wurtzite AlN, Sc<sub>Al</sub>-O<sub>N</sub> complex, charge 0, spin 1/2, about C1 symmetry, nucleus: Al with 4 N at 1.87 to 1.90 Å, 5.31 Å from the atom with the most spin by PBEsol on HSE06 geometries -> quadrupole coupling constant C<sub>Q</sub>(²⁷Al) 2.00 MHz, spin-up minus spin-down electron count in the atom's Voronoi cell 0.012 electrons